DFT results

r2SCAN meta-GGA predicts that a neutral Rh vacancy in Rh6SnSb (Fm-3m) (32-atom cell) has a DOS within ~0.4 eV of EF of 0.956 states/eV per atom. MS-PBEl predicts that N substituting for O (next to 2 Cd and 2 Sn) in MgCd2Sn3O6 (P1) (1 in 12) has a total spin magnetic moment of the cell of 1 μ_B and a maximum local spin moment of 0.302 μ_B. WC predicts that the (110) surface of In2AlAs3 (C2221) (11.3 Å film) (remark: doubtful: it includes the strain energy of another functional's geometry) has a surface energy γ of 0.83 J m⁻². DFT (PBEsol) predicts that the V_{Ca}^× defect in CaZnGe (P6_3/mmc, #194) (calculated in a cell of 24 atoms) has a DOS within ~0.4 eV of EF of 0.375 states/eV per atom. HSE06 hybrid DFT gives MnNi3 (P6_3/mmc, #194) a computed E_gap of 0.00 eV. Measurements on MnNi3 (ordered fcc, Pm-3m) find a band gap of 0 eV (metallic, no gap). MACE-MPA-0 (machine-learned potential) predicts that Ni3PdCu2Sn2 (Pn-3m, #224) has a highest Γ-point phonon frequency of the simulation cell of 225.7 cm⁻¹. r2SCAN meta-GGA gives Ni7Zn3 (C2/m, #12) (remark: doubtful; without LO-TO splitting) a highest phonon wavenumber at q = 0 (without LO–TO splitting) of 285 cm⁻¹. HISS gives MgPt8 (I4/mmm) a DOS within ~0.2 eV of EF of 0.643 states/eV per atom. r2SCAN+rVV10 gives Sb substituting for Se in Cs2MnSe2 (Ibam) (1 in 12) (remark: not the ground state) a total spin magnetic moment of the cell of 29 μ_B and a maximum local spin moment of 4.448 μ_B. r2SCAN meta-GGA gives AgIn8 (I4/mmm, #139) a ΔHf of 0.02 eV/atom. HSE06 hybrid DFT gives SrNiCu2Ga4(10-10) surface (R-3m, #166) (5.9 Å slab) a computed E_gap of 0.00 eV. r2SCAN meta-GGA predicts that La2PtCu3Al4 (P-4m2, #115) has a DOS within ~0.4 eV of EF of 0.604 states/eV per atom. r2SCAN meta-GGA predicts that the (110) surface of Nb2MoNi (P4/mmm) (4.5 Å film) has a work function Φ of 4.27 eV. r2SCAN-L gives the N_{i}^× defect in Ag4Cu (C2/m, #12) (30-atom simulation cell, Cu-rich chemical potentials) (remark: doubtful: it includes the strain energy of another functional's geometry) a defect formation energy of 2.25 eV. r2SCAN+D3(BJ) predicts that SbSe2 (C2/m, #12) has a ΔHf of -0.24 eV/atom. AM05 predicts that the Te_{Nb} defect in rhombohedral LiNbO3 (R3c, #161) (25% Te doping) (remark: doubtful) has a total spin magnetic moment of the cell of 0.152 μ_B and a maximum local spin moment of 0.030 μ_B.